Computed values

Task: estimate the r2SCAN result for Ni2CoAl3 (space group P4/mmm) (on the lattice of Pt2CoAl3).
Answer: density of states N(E) averaged over approximately EF ± 0.2 eV 0.453 states/eV per atom, G_Hill 59.99 GPa, VRH Young's modulus 148.2 GPa, elastic stiffness c11 205.6 GPa, elastic stiffness c12 29.81 GPa and elastic stiffness c13 74.74 GPa

Q: What does PBEsol give for FeCoPt4Ni4 (space group P4mm, tetragonal)?
A: The density of states N(E) averaged over approximately EF ± 0.2 eV is 1.206 states/eV per atom, the spin polarisation near the Fermi level is -51.09 % and the largest local magnetic moment (spin contribution) is 2.793 Bohr magnetons.

Q: What does HSE06 give for Ba6MgPbO2 (space group Fm-3m) (+2% biaxial strain in the (001) plane)?
A: The density of states N(E) averaged over approximately EF ± 0.2 eV is 0.798 states/eV per atom, the E_strain is 2.870 meV atom⁻¹ and the average in-plane normal stress (+ tensile, − compressive) is 0.663 GPa.

Q: What does LDA give for ScTiFe2 (space group P4/mmm)?
A: The density of states N(E) averaged over approximately EF ± 0.2 eV is 0.892 states/eV per atom, the ⟨vF⟩ is 2.973 10⁵ m/s, the spin polarisation near the Fermi level is -32.46 % and the largest local magnetic moment (spin contribution) is 0.257 Bohr magnetons.